{"formula": "Sr3Nb2O8", "sg": "No. 166", "xc": "WC", "calculated band gap [eV]": 4.19}
{"formula": "CrZn3", "sg": "No. 139", "case": "spins antiparallel between neighbouring (001) planes", "xc": "HSE06 hybrid DFT", "calculated band gap [eV]": 0.00}
{"formula": "VSn4Te10", "sg": "No. 164", "xc": "HISS", "calculated band gap [eV]": 0.00}
{"formula": "SrGaSiH", "sg": "No. 156", "case": "(10-10) plane strained biaxially by +2.4%", "xc": "GW (G₀W₀@HSE06)", "calculated band gap [eV]": 1.06}